DFT results

Calculations on the Mn-O pair (Mn on Mo's site and interstitial O) in Mo [Im-3m] (108-site supercell, 3.24 Å apart, sharing 2 host neighbours, O beside 4 Mo) with DFT-r2SCAN (remark: the functionals find different magnetic states; this functional magnetizes the host in some of these cells, perhaps spuriously) yield a magnetic moment of Mn of 3.50 μB and a magnetic moment of O of 0.00 μB.

Calculations on Mn migration by the vacancy mechanism in Ti3SiC2 [P63/mmc] (on Si's site, paired with a vacancy of Si) with PBEsol on r2SCAN geometries yield a magnetic moment of Mn (in the lowest state) of 2.63 μB.